gaseous SbMe2(OSiMe3), name: dimethyl(trimethylsiloxo)antimony / ωB97M-V//ωB97X-D3(BJ) / Sb 5p contribution to the hole orbital after ionisation without geometry relaxation 44 % / C 2p contribution to the hole orbital after ionisation without geometry relaxation 18 % / O 2p contribution to the hole orbital after ionisation without geometry relaxation 15 % / Sb 5s contribution to the hole orbital after ionisation without geometry relaxation 15 % / H 1s contribution to the hole orbital after ionisation without geometry relaxation 5 % / root-mean-square radius of the orbital emptied on vertical ionisation 2.0 Å